Computed values

According to r2SCAN + T-matrix and Boltzmann transport, Bi incorporated on the Ga sublattice in GaN (gallium nitride) (charge +2, no free-carrier scattering, 1e20 defects/cm³, averaged over directions) (remark: this method missed its lab check on dopants that give free carriers; the defect's scattering is probably a little low) has a κL (300 K, defect IFC perturbation only) of 165 W m⁻¹ K⁻¹. At the PBEsol (partly with r2SCAN force constants) + T-matrix and Boltzmann transport level, the Cr interstitial in 4H-silicon carbide (4H polytype, charge +1, 1 unpaired electron, no free-carrier scattering, 1e20 defects/cm³) (remark: the same calculation in r2SCAN missed its lab check on dopants that give free carriers; the defect's scattering is probably a little low; leaves out scattering by the defect's spin or reorientation) shows a κ_lat perpendicular to c at 300 K of 230 W m⁻¹ K⁻¹ and a lattice thermal conductivity along the c axis at 300 K of 197 W m⁻¹ K⁻¹.